Computed values

MgMn2(BO3)2 (R3, no. 146) by r²SCAN+U => shear modulus 57.4 GPa, Young's modulus 151 GPa, Poisson ratio 0.31, density 3.80 g/cm³, hydrostatic bulk modulus 128 GPa, universal anisotropy index 2.1
Sr6Ag5Zn (Cmmm, no. 65) by r2SCAN => shear modulus 15.2 GPa, Young's modulus 39.1 GPa, Poisson ratio 0.29, density 5.29 g/cm³, hydrostatic bulk modulus 30.9 GPa, universal anisotropy index 0.05
NaAgMoO4 (Pnma, no. 62) by r2SCAN => shear modulus 19.8 GPa, Young's modulus 52.6 GPa, Poisson ratio 0.33, density 4.74 g/cm³, hydrostatic bulk modulus 49.5 GPa, universal anisotropy index 0.33
wurtzite SiC by r2SCAN => shear modulus 201 GPa, Young's modulus 466 GPa, Poisson ratio 0.16, density 3.22 g/cm³, hydrostatic bulk modulus 228 GPa, universal anisotropy index 0.17 [expt.: density = 3.2 g/cm³ (2H wurtzite, single crystal, X-ray density, X-ray diffraction); SiC (phase not stated): shear modulus = 170 GPa (ceramic, sintered plate, average of nine points, ultrasonic pulse-echo), Poisson's ratio = 0.17 (dense ceramic), bulk modulus = 220 GPa (approximate); SiC (phase not stated, 6-layer polytype): Young's modulus = 452 GPa (ceramic, hot-pressed armor grade SiC-N, mixed 6H, 15R, 3C polytypes)]
BaGe4O9 (P321) by r2SCAN => shear modulus 49.1 GPa, Young's modulus 126 GPa, Poisson ratio 0.29, density 5.10 g/cm³, hydrostatic bulk modulus 98.9 GPa, universal anisotropy index 0.08 [expt.: BaGe4O9 (hexagonal): density = 5.09 g/cm³]
VPd9Sn2 (P4/mmm, no. 123) by r2SCAN => shear modulus 66.7 GPa, Young's modulus 177 GPa, Poisson ratio 0.33, density 11.1 g/cm³, hydrostatic bulk modulus 171 GPa, universal anisotropy index 0.30
NiRhP (P-62m, no. 189) by r2SCAN => shear modulus 56.0 GPa, Young's modulus 155 GPa, Poisson ratio 0.39, density 9.01 g/cm³, hydrostatic bulk modulus 227 GPa, universal anisotropy index 1.1
Fe3Sn2Ge (P6/mmm, no. 191) by r2SCAN => shear modulus 54.2 GPa, Young's modulus 138 GPa, Poisson ratio 0.28, density 7.63 g/cm³, hydrostatic bulk modulus 102 GPa, universal anisotropy index 0.27
LuFe6Ge6 (P6/mmm, no. 191) by r2SCAN => shear modulus 84.7 GPa, Young's modulus 209 GPa, Poisson ratio 0.23, density 8.59 g/cm³, hydrostatic bulk modulus 131 GPa, universal anisotropy index 0.31
AgZn5Al6 (Cmmm, no. 65) by r2SCAN => shear modulus 28.4 GPa, Young's modulus 77.0 GPa, Poisson ratio 0.36, density 5.30 g/cm³, hydrostatic bulk modulus 90.1 GPa, universal anisotropy index 2.4
LiRh (P-6m2, no. 187) by r2SCAN => shear modulus 50.6 GPa, Young's modulus 133 GPa, Poisson ratio 0.31, density 6.95 g/cm³, hydrostatic bulk modulus 111 GPa, universal anisotropy index 3.4
Cu7S4 (Pnma, no. 62) by r2SCAN => shear modulus 18.3 GPa, Young's modulus 51.5 GPa, Poisson ratio 0.40, density 5.70 g/cm³, hydrostatic bulk modulus 90.0 GPa, universal anisotropy index 1.7 [expt.: density = 5.68 g/cm³ (anilite, X-ray density)]
Sc2Hf2Ir3 (R-3m, no. 166) by r2SCAN => shear modulus 72.9 GPa, Young's modulus 190 GPa, Poisson ratio 0.30, density 12.8 g/cm³, hydrostatic bulk modulus 159 GPa, universal anisotropy index 0.46
AlSbO3 (R-3, no. 148) by r²SCAN+rVV10 => shear modulus 35.4 GPa, Young's modulus 85.5 GPa, Poisson ratio 0.21, density 4.70 g/cm³, hydrostatic bulk modulus 24.4 GPa, universal anisotropy index 8.7
MgMnPd6 (I4mm, no. 107) by r2SCAN => shear modulus 48.7 GPa, Young's modulus 132 GPa, Poisson ratio 0.35, density 9.90 g/cm³, hydrostatic bulk modulus 151 GPa, universal anisotropy index 1.8
Zr2N2Te (P63/mmc, no. 194) by r2SCAN => shear modulus 66.0 GPa, Young's modulus 171 GPa, Poisson ratio 0.30, density 6.70 g/cm³, hydrostatic bulk modulus 140 GPa, universal anisotropy index 0.12
Zr3Pt3ZnIn2 (Amm2, no. 38) by r2SCAN => shear modulus 64.8 GPa, Young's modulus 170 GPa, Poisson ratio 0.31, density 11.3 g/cm³, hydrostatic bulk modulus 148 GPa, universal anisotropy index 0.30
TiVInC (P-3m1, no. 164) by r2SCAN => shear modulus 107 GPa, Young's modulus 257 GPa, Poisson ratio 0.20, density 6.62 g/cm³, hydrostatic bulk modulus 144 GPa, universal anisotropy index 0.03
Dy4B6O15 (C2/c, no. 15) by r2SCAN => shear modulus 89.7 GPa, Young's modulus 229 GPa, Poisson ratio 0.28, density 6.69 g/cm³, hydrostatic bulk modulus 171 GPa, universal anisotropy index 0.38
TaNbIr2Ge2 (Pm, no. 6) by r2SCAN => shear modulus 84.7 GPa, Young's modulus 224 GPa, Poisson ratio 0.32, density 12.4 g/cm³, hydrostatic bulk modulus 211 GPa, universal anisotropy index 0.31
Sr2CuAu (P21/m, no. 11) by r2SCAN => shear modulus 18.1 GPa, Young's modulus 46.5 GPa, Poisson ratio 0.28, density 6.27 g/cm³, hydrostatic bulk modulus 35.8 GPa, universal anisotropy index 0.24
double perovskite Sr2YBiO6 by r2SCAN => shear modulus 68.5 GPa, Young's modulus 175 GPa, Poisson ratio 0.28, density 6.37 g/cm³, hydrostatic bulk modulus 130 GPa, universal anisotropy index 0.10
K5U2O4F9 (C2/c, no. 15) by r2SCAN => shear modulus 16.1 GPa, Young's modulus 42.2 GPa, Poisson ratio 0.31, density 4.43 g/cm³, hydrostatic bulk modulus 36.4 GPa, universal anisotropy index 0.19 [expt.: K5U2O4F9 (phase not stated): density = 4.379 g/cm³ (293 K, triclinic)]
PdPt3Si4 (Pm) by r2SCAN => shear modulus 74.9 GPa, Young's modulus 197 GPa, Poisson ratio 0.32, density 11.1 g/cm³, hydrostatic bulk modulus 180 GPa, universal anisotropy index 0.32